First-principles data

1. Sc5InN6 in P2/m, No. 10, S-for-N substitution (site 1 of 4), 1 in 12: r2SCAN meta-GGA theoretical largest energy gap near the Fermi level 0.941 eV, theoretical energy gap between occupied and unoccupied states 0.000 eV